Calculated properties

Q: What does DD-PBE0 on HSE06 geometries give for Al on Si's site next to interstitial K in α-quartz SiO2 (P3221) (charge +1, spin 1/2, about C1 symmetry, nucleus: K with 8 O at 2.42 to 3.09 Å, part of the defect, 3.24 Å from the atom with the most spin) (remark: HSE06, which gave the structure, may spread the hole too far; the isotropic part lacks core polarization)?
A: The A_iso(³⁹K) is -0.26 MHz and the b for ³⁹K (A∥ = a + 2b) is 0.06 MHz.